Task: estimate the HSE06 on r2SCAN geometries result for an In atom (bonded to 5 O at 2.08 to 2.33 Å) in amorphous In-Ga-Zn-O (In:Ga:Zn = 2:2:1) (melt-quench model no. 4, without defects) (remark: such values missed their lab check, which had only other elements; a learned potential made the glass; the sign means little, as η is near 1).
Answer: ¹¹⁵In quadrupolar coupling constant C_Q -205 MHz

Task: estimate the r2SCAN+rVV10 result for the antipolar Pbca phase of ZrO2 with 18.8% Ge substitution on the cation sublattice (fully relaxed Zr26Ge6O64 supercell, one special quasi-random structure) (remark: not checked against measurements; the monoclinic phase is strongly distorted).
Answer: ΔE vs. monoclinic (P2_1/c) 86.1 meV per formula unit